crystal & space group & theory & E$_{mix}$ (ref. SnGeS$_{3}$ and SnGeTe$_{3}$, both P21/c) [meV/atom] \\
\hline
ordered SnGeTe$_{0.5}$S$_{2.5}$ & P2$_{1}$, monoclinic & rVV10 & 28.31 \\